crystal & space group & case & functional & remark & result \\
\hline
Σ25 (710)[001] symmetric tilt grain boundary in diamond-cubic Si & - & - & HSE06 & from thin grains and few k-points, so it can be tenths of an eV off; the cell has a built-in field & calculated band gap 1.40 eV; highest occupied level relative to the bulk valence band maximum -0.22 eV; lowest empty level relative to the bulk conduction band minimum 0.05 eV \\
Ge & Fd-3m & under a constant hydrostatic pressure of 4 GPa, in tension along [111], other stresses relaxed, stress and strain counted from the hydrostatic state & HSE06 on r2SCAN geometries & on a coarse k-mesh that may miss the band edges & band gap (at r2SCAN's highest stress) 0.00 eV \\